Calculated properties

N_O defect near the interface between amorphous HfO2 and the amorphous InGaZn4O7 beneath it, 5.5 Å into the amorphous HfO2 from interface 2, at a site bonded to 4 Hf; HISS (remark: one site in one model; a metastable level in HSE06; includes a wider rearrangement of the stack; not converged with the cell's size; the same calculation in HSE06 missed its lab check); transition level above valence band of amorphous InGaZn4O7 (+4/+3) 3.09 eV; transition level above valence band of amorphous InGaZn4O7 (+3/+2) 2.89 eV; transition level above valence band of amorphous InGaZn4O7 (+2/+1) 3.02 eV; transition level above valence band of amorphous InGaZn4O7 (+1/0) 3.21 eV
V_O with 2 N substituting for 2 adjacent O, near the amorphous Al2O3/amorphous InGaZn4O7 interface, 0.1 Å into the amorphous Al2O3 from interface 1; r2SCAN meta-GGA (remark: one site in one model; a metastable level in HSE06; the glass itself may hold the carrier; the defect moves or rebonds away from this site; includes a wider rearrangement of the stack; the same calculation in HSE06 missed its lab check); transition level above valence band of amorphous InGaZn4O7 (+1/0) 0.64 eV